When a surface Ir atom (bonded to O and 9 Ir, and to C of the adsorbate; 1.2 Å below the adsorbate-free surface's top heavy atom; one of 2 alike) beside reacted Mo(CO)6 (split into C5MoO5 (on Ir and O) and CO (on Ir)) on Ir(111)-(2×2)-O (θ = 1/4, fcc sites) (adsorption density 0.98 nm⁻²) is calculated with PBEsol ΔSCF on r²SCAN+rVV10 geometries (remark: its lab check passed, but had no case like this; other products may be lower), the BE(Ir 4f7/2) relative to the Fermi edge with single-line experimental calibration is 60.75 eV and the Ir 4f7/2 binding energy shift relative to the substrate peak is -0.06 eV.